When the vacancy–Si complex (V_O–Si_Y) in C-type Y2O3 (charge +2, spin 1/2, on the Y site with 6 O at a mean 2.28 Å, about C1 symmetry, nucleus: Y with 5 O at 2.20 to 2.51 Å, 4.01 Å from the atom with the most spin) is calculated with DD-PBE0 on HSE06 geometries (remark: hardly checked against measurements for such a metal; the orbital term is left out, and may be large; the isotropic part lacks core polarization), the isotropic hyperfine constant a of yttrium-89 is -63.6 MHz and the ⁸⁹Y dipolar hyperfine coupling constant T (A∥ = A_iso + 2T) is -5.49 MHz.